Computed values

Formula  Space group  System  Functional  Remark  Result
Sc3Sr2Ge4  Pnma  -  r2SCAN  the magnetic order is undecided  largest atomic moment 0.20 μB; magnetisation 0.00 T; size of the spin polarisation at Fermi level 0.00 %; lead of parallel spins over the best other order -3 meV per magnetic atom
bismuth oxide (Bi2O3)  P-4  -  r²SCAN+D4  -  computed excess of a free layer's least direct gap over its band gap 0.04 eV; depth of a free layer's highest filled level below the vacuum's 3.17 eV; step in the vacuum level across a free layer 0.00 eV; computed excess of a free layer's band gap over the crystal's 0.36 eV; net moment of a free layer 0 μB per nm²
N6H24K3Mg7Ru2F27  P-3  -  HSE06  -  energy of formation -1.99 eV/atom
W3Ni2CaBa6O18  P-3m1  -  r2SCAN  -  computed band gap 3.03 eV
Ag2AlTe3  Cc  -  r2SCAN  -  net moment 0.00 μB/atom
Bi5LaS8  Pm  -  r²SCAN+rVV10  -  density 6.39 g/cm³; energy above competing phases 154 meV/atom; cohesive energy 3.62 eV/atom
Mg2Ti5C2N5  Immm  -  r2SCAN  -  density 4.65 g/cm³; energy above competing phases 39 meV/atom; cohesive energy 6.15 eV/atom; states at Fermi level 0.12 per eV per atom
aluminum antimonate (AlSbO4)  P21/c  -  PBE0  -  computed least direct gap 4.69 eV; density 5.76 g/cm³; energy above competing phases 10 meV/atom
Pb5O8  C2/m  -  HSE06  -  computed band gap 2.16 eV
V2Si3As  P4/nmm  (001) face  r2SCAN  -  surface energy 0.43 J/m2
NaAl7ON7H  C2/m  -  HSE06  -  computed band gap 4.78 eV
Sn2InCd4Li8SbTe16  P-4  -  r²SCAN+rVV10  -  net moment 0.00 μB/atom